DFT results

- Co₉AuSn₂ in P-3m1, no. 164: PBEsol net moment 1.04 μB per atom